Simulation summary

Ta2O5 (C2/m)
functional: HSE06
theoretical VBM–CBM gap: 4.74 eV
lab value: Ta2O5 (phase not stated): band gap 3.9 eV

magnesium scandium tungsten sulfide (Mg2ScWS6) (R3)
functional: HSE06
remark: doubtful: the run may have ended in a false, metastable or unconverged electronic or spin state
theoretical VBM–CBM gap: 0.00 eV

aluminum bismuth chloride (AlBiCl6) (P312)
functional: HSE06+D3
theoretical VBM–CBM gap: 4.61 eV

Ba2H2Se (I4/mmm)
functional: BEEF-vdW
theoretical VBM–CBM gap: 2.20 eV

Al2As2InN (P3m1), -3% biaxial strain in the (0001) plane
functional: PBEsol
theoretical VBM–CBM gap: 0.00 eV

Hf3N2S2Zr (P3m1)
functional: HSE06
theoretical VBM–CBM gap: 0.00 eV

Br3ClF4Rb2Sc2 (I4mm), -4.5% biaxial strain in the (001) plane, other dimensions held
functional: DD-RSH-CAM
theoretical VBM–CBM gap: 7.77 eV

Ga3SbTe2 (P-3m1)
functional: HSE06
theoretical VBM–CBM gap: 0.00 eV

intermetallic Zr2VMn (R-3m), on the lattice of Zr2VW
functional: HSEsol
theoretical VBM–CBM gap: 0.00 eV

MoCuNi2 (Pmm2)
functional: HSE06
theoretical VBM–CBM gap: 0.00 eV

Ba2CuO6Te (I4/mmm)
functional: HSE06
theoretical VBM–CBM gap: 2.29 eV

Br4I2Rb2Se (C2/m)
functional: DD-r²SCANH
theoretical VBM–CBM gap: 2.53 eV

SrLaPTe (R3m)
functional: DSH
theoretical VBM–CBM gap: 1.60 eV

mercury gallium bromide (HgGaBr4) (P-1), at 3 GPa
functional: LDA
theoretical VBM–CBM gap: 2.23 eV

ZrTe (P-6m2), +2.4% biaxial strain in the (10-10) plane, other dimensions held
functional: r2SCAN
theoretical VBM–CBM gap: 0.00 eV

VSnPtSe6 (Cm)
functional: HSE06+D3(BJ)
theoretical VBM–CBM gap: 0.00 eV

Br2CsI4In2Y (P1), +2% uniaxial strain along [001]
functional: HSE06
theoretical VBM–CBM gap: 2.97 eV

ordered MgS0.2Se0.8 (Immm), at 8 GPa
functional: DD-RSH-CAM
theoretical VBM–CBM gap: 3.27 eV

MgSSe3Zn3 (Cm)
functional: GLLB-SC
theoretical VBM–CBM gap: 2.86 eV

Cs3MoNaO8W (P3m1)
functional: LC-ωPBE
theoretical VBM–CBM gap: 12.07 eV

AsCdP (I212121)
functional: evGW0@PBEsol
theoretical VBM–CBM gap: 0.96 eV

zinc lanthanum arsenide (Zn2LaAs2) (P-3m1)
functional: PBEsol
theoretical VBM–CBM gap: 0.00 eV

Zr2TiGeO8 (C222)
functional: optB86b-vdW
theoretical VBM–CBM gap: 2.83 eV

AuGeTe4 (C2/m), +1.2% biaxial strain in the (010) plane
functional: PBEsol
theoretical VBM–CBM gap: 0.00 eV